We ran r2SCAN on r2SCAN+rVV10 geometries on 2H-phase WSe2 (P63/mmc) with 3.12% Nb-for-W substitution (dopant concentration 5.0×10²⁰ cm⁻³) (layered bulk, neutral dopants in a periodic supercell, undoped r2SCAN+rVV10 lattice parameters, without SOC) (remark: not checked against measurements) and found that its change in VBM energy due to doping, with the host atom cores as reference is 0.053 eV, its Bloch character retained by the valence band edge is 97 %, its percentage contribution of niobium to the valence band maximum (VBM) is 3.4 %, its doping-induced conduction band edge shift (aligned at the host cores) is 0.024 eV, its Bloch spectral weight of the CB edge is 99 % and its Nb contribution to the conduction band minimum is 1.0 %. We ran TASK on r2SCAN geometries on bulk InAs (F-43m) in which P substitutes for 6.25% of the As (N_P = 1.1×10²¹ cm⁻³) (periodic doping, neutral charge state, lattice vectors held at pristine r2SCAN+rVV10 values, SOC off) (remark: not checked against measurements) and found that its change in VBM energy due to doping, with the host atom cores as reference is -0.024 eV, its Bloch character retained by the valence band edge is 100 %, its percentage contribution of phosphorus to the valence band maximum (VBM) is 3.9 %, its doping-induced conduction band edge shift (aligned at the host cores) is 0.006 eV, its Bloch spectral weight of the CB edge is 100 % and its P contribution to the conduction band minimum is 3.3 %. When SiC (polytype 3C, space group F-43m, dopant As, C-site dopant occupancy 3.7%, concentration 1.8×10²¹ cm⁻³) (neutral dopants in a periodic supercell, undoped r2SCAN lattice parameters, without SOC) is calculated with LAK on r2SCAN geometries (remark: not checked against measurements), the change in VBM energy due to doping, with the host atom cores as reference is 0.131 eV, the Bloch character retained by the valence band edge is 81 %, the percentage contribution of arsenic to the valence band maximum (VBM) is 13 %, the doping-induced conduction band edge shift (aligned at the host cores) is -0.211 eV, the Bloch spectral weight of the CB edge is 97 % and the As contribution to the conduction band minimum is 3.1 %. When bulk ZnO (P63mc) in which aluminum occupies 2.78% of the zinc positions (impurity density 1.2×10²¹ cm⁻³) (neutral dopants in a periodic supercell, undoped r2SCAN lattice parameters, without SOC) is calculated with TASK on r2SCAN geometries (remark: not checked against measurements), the change in VBM energy due to doping, with the host atom cores as reference is -0.034 eV, the Bloch character retained by the valence band edge is 89 %, the percentage contribution of aluminum to the valence band maximum (VBM) is 0.0 %, the doping-induced conduction band edge shift (aligned at the host cores) is -0.080 eV, the Bloch spectral weight of the CB edge is 100 % and the Al contribution to the conduction band minimum is 0.8 %. We ran HSE06 on r2SCAN geometries on Ge (Fd-3m) with P on 0.781% of the Ge sites (3.4×10²⁰ cm⁻³) (periodic array of neutral dopants, at the undoped r2SCAN lattice, no spin-orbit coupling, conduction band edge taken at L) (remark: not checked against measurements) and found that its change in VBM energy due to doping, with the host atom cores as reference is -0.035 eV, its Bloch character retained by the valence band edge is 99 %, its percentage contribution of phosphorus to the valence band maximum (VBM) is 0.5 %, its doping-induced conduction band edge shift (aligned at the host cores) is -0.072 eV, its Bloch spectral weight of the CB edge is 95 % and its P contribution to the conduction band minimum is 1.5 %. When SiGe (F-43m) with Al replacing 1.56% of the Si atoms (3.7×10²⁰ cm⁻³) (ordered alloy phase, periodic dopants in the neutral charge state, undoped r2SCAN lattice vectors, spin-orbit effects omitted) is calculated with LAK on r2SCAN geometries (remark: not checked against measurements), the change in VBM energy due to doping, with the host atom cores as reference is 0.069 eV, the Bloch character retained by the valence band edge is 95 %, the percentage contribution of aluminum to the valence band maximum (VBM) is 1.6 %, the doping-induced conduction band edge shift (aligned at the host cores) is 0.027 eV, the Bloch spectral weight of the CB edge is 99 % and the Al contribution to the conduction band minimum is 0.3 %. When bulk Si (Fd-3m) containing Sb_Si defects at a site fraction of 0.463% (2.3×10²⁰ cm⁻³) (neutral dopants in a periodic supercell, undoped r2SCAN lattice parameters, without SOC) is calculated with DFT (r2SCAN) (remark: not checked against measurements), the change in VBM energy due to doping, with the host atom cores as reference is -0.013 eV, the Bloch character retained by the valence band edge is 100 %, the percentage contribution of antimony to the valence band maximum (VBM) is 0.8 %, the doping-induced conduction band edge shift (aligned at the host cores) is -0.023 eV, the Bloch spectral weight of the CB edge is 99 % and the Sb contribution to the conduction band minimum is 1.8 %. When 1.5×10²¹ cm⁻³ Sn-doped Si3Ge (P-4m2 host, Ge-site dopant fraction 12.5%) (ordered alloy phase, periodic dopants in the neutral charge state, undoped r2SCAN lattice vectors, spin-orbit effects omitted) is calculated with TASK on r2SCAN geometries (remark: not checked against measurements), the change in VBM energy due to doping, with the host atom cores as reference is 0.060 eV, the Bloch character retained by the valence band edge is 98 %, the percentage contribution of tin to the valence band maximum (VBM) is 7.0 %, the doping-induced conduction band edge shift (aligned at the host cores) is -0.027 eV, the Bloch spectral weight of the CB edge is 98 % and the Sn contribution to the conduction band minimum is 5.8 %. We ran LAK on r2SCAN geometries on In2O3 (Ia-3) with Zr on 3.12% of the In sites (9.5×10²⁰ cm⁻³) (periodic array of neutral dopants, site beside 6 O, at the undoped r2SCAN lattice, site symmetry 2, no spin-orbit coupling) (remark: not checked against measurements; another form is close in energy, and other methods may prefer it) and found that its change in VBM energy due to doping, with the host atom cores as reference is -0.051 eV, its Bloch character retained by the valence band edge is 94 %, its percentage contribution of zirconium to the valence band maximum (VBM) is 0.1 %, its doping-induced conduction band edge shift (aligned at the host cores) is 0.055 eV, its Bloch spectral weight of the CB edge is 98 % and its Zr contribution to the conduction band minimum is 0.5 %. We ran HSE06 on r2SCAN geometries on bulk Si (Fd-3m) containing In_Si defects at a site fraction of 1.56% (7.7×10²⁰ cm⁻³) (neutral dopants in a periodic supercell, undoped r2SCAN lattice parameters, without SOC) (remark: not checked against measurements) and found that its change in VBM energy due to doping, with the host atom cores as reference is 0.224 eV, its Bloch character retained by the valence band edge is 83 %, its percentage contribution of indium to the valence band maximum (VBM) is 8.6 %, its doping-induced conduction band edge shift (aligned at the host cores) is 0.048 eV, its Bloch spectral weight of the CB edge is 98 % and its In contribution to the conduction band minimum is 1.6 %. When ZnO (P63mc) with Ga on 6.25% of the Zn sites (2.6×10²¹ cm⁻³) (periodic array of neutral dopants, at the undoped r2SCAN lattice, no spin-orbit coupling) is calculated with HSE06 on r2SCAN geometries (remark: not checked against measurements), the change in VBM energy due to doping, with the host atom cores as reference is -0.046 eV, the Bloch character retained by the valence band edge is 82 %, the percentage contribution of gallium to the valence band maximum (VBM) is 0.1 %, the doping-induced conduction band edge shift (aligned at the host cores) is -0.450 eV, the Bloch spectral weight of the CB edge is 97 % and the Ga contribution to the conduction band minimum is 6.0 %. We ran LAK on r2SCAN geometries on Si3Ge (P-4m2) with Bi on 6.25% of the Ge sites (7.5×10²⁰ cm⁻³) (ordered alloy, periodic array of neutral dopants, at the undoped r2SCAN lattice, no spin-orbit coupling) (remark: not checked against measurements) and found that its change in VBM energy due to doping, with the host atom cores as reference is -0.024 eV, its Bloch character retained by the valence band edge is 99 %, its percentage contribution of bismuth to the valence band maximum (VBM) is 2.8 %, its doping-induced conduction band edge shift (aligned at the host cores) is -0.223 eV, its Bloch spectral weight of the CB edge is 85 % and its Bi contribution to the conduction band minimum is 9.2 %. When InAs (F-43m) with O replacing 3.12% of the As atoms (5.6×10²⁰ cm⁻³) (periodic doping, neutral charge state, lattice vectors held at pristine r2SCAN+rVV10 values, SOC off) is calculated with HSE06 on r2SCAN geometries (remark: not checked against measurements; its carriers are neither clearly free nor bound), the change in VBM energy due to doping, with the host atom cores as reference is -0.067 eV, the Bloch character retained by the valence band edge is 92 % and the percentage contribution of oxygen to the valence band maximum (VBM) is 0.9 %. We ran HSE06 on r2SCAN geometries on P42/mnm SnO2 with [As_Sn] = 1.7×10²¹ cm⁻³ (6.25% of Sn sites) (neutral dopants in a periodic supercell, undoped r2SCAN lattice parameters, without SOC) (remark: not checked against measurements) and found that its change in VBM energy due to doping, with the host atom cores as reference is 0.002 eV, its Bloch character retained by the valence band edge is 99 %, its percentage contribution of arsenic to the valence band maximum (VBM) is 0.0 %, its doping-induced conduction band edge shift (aligned at the host cores) is -0.645 eV, its Bloch spectral weight of the CB edge is 87 % and its As contribution to the conduction band minimum is 9.4 %. When GaAs (F-43m) with Te replacing 3.7% of the As atoms (8.1×10²⁰ cm⁻³) (neutral dopants in a periodic supercell, undoped r2SCAN lattice parameters, without SOC) is calculated with LAK on r2SCAN geometries (remark: not checked against measurements), the change in VBM energy due to doping, with the host atom cores as reference is -0.058 eV, the Bloch character retained by the valence band edge is 99 %, the percentage contribution of tellurium to the valence band maximum (VBM) is 3.2 %, the doping-induced conduction band edge shift (aligned at the host cores) is -0.035 eV, the Bloch spectral weight of the CB edge is 97 % and the Te contribution to the conduction band minimum is 0.9 %. We ran LAK on r2SCAN geometries on Zr-doped InGaZnO4 (R3m, 25% of In sites substituted, 3.1×10²¹ cm⁻³) (crystalline, Ga and Zn in distinct layers, ordered neutral dopants, lattice constants fixed at pristine r2SCAN values, SOC neglected) (remark: not checked against measurements) and found that its change in VBM energy due to doping, with the host atom cores as reference is -0.017 eV, its Bloch character retained by the valence band edge is 98 %, its percentage contribution of zirconium to the valence band maximum (VBM) is 0.0 %, its doping-induced conduction band edge shift (aligned at the host cores) is 0.181 eV, its Bloch spectral weight of the CB edge is 93 % and its Zr contribution to the conduction band minimum is 1.6 %. We ran LAK on r2SCAN+rVV10 geometries on 2H-phase WS2 (P63/mmc) with 1% P-for-S substitution (dopant concentration 3.7×10²⁰ cm⁻³) (layered bulk, neutral dopants in a periodic supercell, undoped r2SCAN+rVV10 lattice parameters, without SOC) (remark: not checked against measurements) and found that its change in VBM energy due to doping, with the host atom cores as reference is 0.055 eV, its Bloch character retained by the valence band edge is 97 %, its percentage contribution of phosphorus to the valence band maximum (VBM) is 1.8 %, its doping-induced conduction band edge shift (aligned at the host cores) is 0.016 eV, its Bloch spectral weight of the CB edge is 99 % and its P contribution to the conduction band minimum is 0.1 %. We ran DFT (r2SCAN) on β-Ga2O3:In (C2/m) with [In] = 3.2×10²¹ cm⁻³ (8.33% of the Ga sites) (neutral impurity under periodic boundary conditions, site surrounded by 6 O, cell held at the undoped r2SCAN lattice, without spin-orbit coupling) (remark: not checked against measurements) and found that its change in VBM energy due to doping, with the host atom cores as reference is -0.035 eV, its Bloch character retained by the valence band edge is 94 %, its percentage contribution of indium to the valence band maximum (VBM) is 0.7 %, its doping-induced conduction band edge shift (aligned at the host cores) is 0.020 eV, its Bloch spectral weight of the CB edge is 99 % and its In contribution to the conduction band minimum is 7.2 %. We ran TASK on r2SCAN+rVV10 geometries on 2H-phase MoSe2 (P63/mmc) with 1.56% As-for-Se substitution (dopant concentration 5.0×10²⁰ cm⁻³) (layered bulk, neutral dopants in a periodic supercell, undoped r2SCAN+rVV10 lattice parameters, without SOC) (remark: not checked against measurements) and found that its change in VBM energy due to doping, with the host atom cores as reference is 0.063 eV, its Bloch character retained by the valence band edge is 96 %, its percentage contribution of arsenic to the valence band maximum (VBM) is 2.0 %, its doping-induced conduction band edge shift (aligned at the host cores) is 0.018 eV, its Bloch spectral weight of the CB edge is 98 % and its As contribution to the conduction band minimum is 0.2 %. We ran TASK on r2SCAN geometries on Ia-3 In2O3 with 9.5×10²⁰ Al atoms/cm³ occupying 3.12% of the In positions (periodic supercell, dopant charge state q = 0, site next to 6 O, undoped r2SCAN cell parameters, site point group -3, SOC not included) (remark: not checked against measurements; another form is close in energy, and other methods may prefer it) and found that its change in VBM energy due to doping, with the host atom cores as reference is 0.024 eV, its Bloch character retained by the valence band edge is 93 %, its percentage contribution of aluminum to the valence band maximum (VBM) is 0.1 %, its doping-induced conduction band edge shift (aligned at the host cores) is 0.019 eV, its Bloch spectral weight of the CB edge is 100 % and its Al contribution to the conduction band minimum is 0.6 %. We ran HSE06 on r2SCAN geometries on the P6₃mc phase of GaN with 2.08% of its gallium atoms replaced by beryllium (9.2×10²⁰ cm⁻³) (neutral dopants in a periodic supercell, undoped r2SCAN lattice parameters, without SOC) (remark: not checked against measurements) and found that its change in VBM energy due to doping, with the host atom cores as reference is 0.117 eV, its Bloch character retained by the valence band edge is 97 %, its percentage contribution of beryllium to the valence band maximum (VBM) is 0.4 %, its doping-induced conduction band edge shift (aligned at the host cores) is 0.064 eV, its Bloch spectral weight of the CB edge is 100 % and its Be contribution to the conduction band minimum is 0.3 %. We ran LAK on r2SCAN geometries on InP (F-43m) with Se replacing 3.12% of the P atoms (6.1×10²⁰ cm⁻³) (periodic doping, neutral charge state, lattice vectors held at pristine r2SCAN+rVV10 values, SOC off) (remark: not checked against measurements) and found that its change in VBM energy due to doping, with the host atom cores as reference is -0.058 eV, its Bloch character retained by the valence band edge is 99 %, its percentage contribution of selenium to the valence band maximum (VBM) is 1.4 %, its doping-induced conduction band edge shift (aligned at the host cores) is -0.087 eV, its Bloch spectral weight of the CB edge is 98 % and its Se contribution to the conduction band minimum is 1.8 %. We ran TASK on r2SCAN geometries on Si3Ge (P-4m2 phase) in which phosphorus substitutes for 1.56% of the germanium (1.9×10²⁰ P atoms per cubic centimeter) (ordered alloy phase, periodic dopants in the neutral charge state, undoped r2SCAN lattice vectors, spin-orbit effects omitted) (remark: not checked against measurements) and found that its change in VBM energy due to doping, with the host atom cores as reference is -0.013 eV, its Bloch character retained by the valence band edge is 98 %, its percentage contribution of phosphorus to the valence band maximum (VBM) is 0.2 %, its doping-induced conduction band edge shift (aligned at the host cores) is -0.042 eV, its Bloch spectral weight of the CB edge is 99 % and its P contribution to the conduction band minimum is 1.6 %. We ran LAK on r2SCAN geometries on β-Ga2O3:Sn (C2/m) with [Sn] = 3.2×10²¹ cm⁻³ (8.33% of the Ga sites) (ordered array of neutral impurities, 6 nearest-neighbor O, pure host's r2SCAN lattice, local symmetry Cs, spin-orbit coupling neglected) (remark: not checked against measurements) and found that its change in VBM energy due to doping, with the host atom cores as reference is -0.131 eV, its Bloch character retained by the valence band edge is 94 %, its percentage contribution of tin to the valence band maximum (VBM) is 0.2 %, its doping-induced conduction band edge shift (aligned at the host cores) is -0.257 eV, its Bloch spectral weight of the CB edge is 98 % and its Sn contribution to the conduction band minimum is 9.6 %.